Computed values

compound & symmetry & case & theory & remark & result \\
\hline
intermetallic Fe3Co3Pd2 & P4mm & P = 12 GPa & PBEsol & - & change in cell volume -4.904 % \\
Ti2CuAl2 & R3m & - & EAM (force field) & - & V/N 16.4 Å³/atom \\
Zr3C2 (zirconium carbide) & P4/mbm & - & r2SCAN+SOC & - & average DOS within approximately ±0.2 eV of the Fermi level 0.559 states/eV per atom \\
Ti5MoFe6 & Immm & +3.6% uniaxial strain along [100] & PBEsol & - & average DOS within approximately ±0.4 eV of the Fermi level 0.851 states/eV per atom; spin polarization near EF 31.35 %; maximum site-projected spin moment 0.561 μ_B; E_strained − E_unstrained 9.620 meV/atom; uniaxial tensile stress (negative in compression) 7.306 GPa \\
intermetallic Au4In3Sn3 & P2/c & - & PET-OMat-S (machine-learned potential) & without LO-TO splitting & highest phonon wavenumber at q = 0 (without LO–TO splitting) 132 1/cm \\
intermetallic CdTiGa2 & P4/mmm & - & PET-MAD-S 1.6 (machine-learned potential) & - & VRH shear modulus G 39.13 GPa; Hill-averaged Young's modulus 102.7 GPa; stiffness matrix element C11 141.9 GPa; stiffness matrix element C12 64.08 GPa; stiffness matrix element C13 69.06 GPa; stiffness matrix element C33 134.6 GPa \\
KCO2H & Cmcm & - & HSE06 & - & calculated direct band gap 6.197 eV \\
TaNb5C6 (tantalum niobium carbide) & R32 & biaxially strained by -1% in the (0001) plane & r2SCAN & - & (0001) out-of-plane strain 0.370 % \\
MgCu2GeTe4 & I-4 & - & LDA & doubtful: it includes the strain energy of another functional's geometry & ΔHf -0.12 eV per atom \\
YGa2AlN4 (yttrium gallium aluminum nitride) & I-4 & - & LDA & doubtful: it includes the strain energy of another functional's geometry & ΔHf -1.10 eV per atom \\
Ba2NiF6 & P-3m1 & - & MN15 & - & magnetic moment 0.22 μ_B/atom \\
Li2PbSi (lithium lead silicide) & F-43m & - & PET-OMAD-S (machine-learned potential) & - & ΔHf 0.01 eV per atom \\